First-principles data

Q: What does DFT-PBEsol give for boron atoms randomly occupying silicon lattice sites in cobalt monosilicide (space group P213, no. 198) (starting from ferromagnetic order, with defects on 24% of silicon positions, or 12.0 out of 100 sites in the crystal)?
A: The mean size of an atom's magnetic moment is 0.07 μB and the largest size of an atom's magnetic moment is 0.52 μB.